Calculated properties

| Formula | Space group | System | observed | Method | Remark | Result |
|---|---|---|---|---|---|---|
| InGa2P3 | P63mc | - | - | DFT (PBEsol) | - | volume 22 Å^3/atom |
| YSc2AlN4 | C2 | +1.5% biaxial strain in the (100) plane, other dimensions held | - | DFT (PBEsol) | doubtful: the gap is so narrow that the bands may be inverted | electron effective mass m* 0.21 m_0 |
| GaAl3S6 | R3, rhombohedral | ε_[0001] = +1.5%, uniaxial | - | DFT (PBE) | - | volume 18 Å^3/atom |
| In8SeS4Te3 | Cmm2, orthorhombic | - | - | rSCAN | doubtful: it includes the strain energy of another functional's geometry | formation energy -0.5 eV/atom |
| TiPbO2S | Pmm2, orthorhombic | 9 GPa | - | HSE06 hybrid DFT | - | calculated min. direct gap 0.861 eV |
| Zn2AuHf3 | P-3m1, trigonal | ε_[0001] = +2%, uniaxial | - | DFT (PBEsol) | - | average Poisson strain -0.697 % |
| K3Sb | P63/mmc, hexagonal | - | band gap = 1.1 eV (α) | DFT-LDA | - | calculated min. direct gap 0.279 eV |
| trirutile TiLi2F6 | - | in the unit cell of Li2MnF6 | - | PET-OMat-S+D3(BJ) (machine-learned potential) | - | C44 33.77 GPa; Poisson's ratio (Voigt–Reuss–Hill average) 0.283; longitudinal sound speed in the polycrystalline material 5.946 km/s; shear sound speed (polycrystalline) 3.271 km/s; Debye temperature (elastic) 497.2 K |